| Crystal | Symmetry | Case | Functional | Remark | Isotropic HFCC of ²⁹Si [MHz] | ²⁹Si dipolar hyperfine coupling T (A∥ = a_iso + 2T) [MHz] |
|---|---|---|---|---|---|---|
| 4H-silicon carbide | P6₃mc | O_{C}-Ti_{Si} complex, 4H polytype, charge -1, spin 1/2, on the hexagonal site of C and the quasi-cubic site of Si, about Cs symmetry, nucleus: Si with 4 C at 1.84 to 1.89 Å, 3.32 Å from the atom with the most spin, mean of 2 alike | DD-PBE0 on HSE06 geometries | the isotropic part lacks core polarization | -18.8 | -1.39 |
| silicon | - | Bi_{Si}-Va_{Si} complex, charge -1, spin 1, about C3v symmetry, nucleus: Si with 3 Si at 2.34 Å and 1 Bi at 2.71 Å, 4.51 Å from the atom with the most spin, mean of 3 alike | r²SCAN on HSE06 geometries | the isotropic part lacks core polarization | -17.2 | -3.53 |